| Compound | Case | Method | Remark | Change in electron barrier height, ΔΦ<sub>B</sub>,n (positive = higher EWF) [eV] |
|---|---|---|---|---|
| C on the O site of o-Hf<sub>0.5</sub>Zr<sub>0.5</sub>O<sub>2</sub> sandwiched between TiN(111) electrodes having 5.6 more O per nm² | site coordinated to 2 Hf and 3 Ti, 1.4 Å from the electrode's surface plane at interface 1, 6.3×10¹³ cm⁻² | DFT (r2SCAN) | one site in one model; the oxide holds a little charge at the Fermi level; only its sign was checked against measurements | 0.15 |
| interstitial hydrogen in an a-SiO<sub>2</sub> stack contacted on both sides by TaN(001) electrodes, with an O excess of 4.0 nm⁻² | interface 1, 1.6 Å from the electrode's surface plane, 8.0×10¹³ /cm² | DFT (r2SCAN) | one site in one model; only its sign was checked against measurements | 0.23 |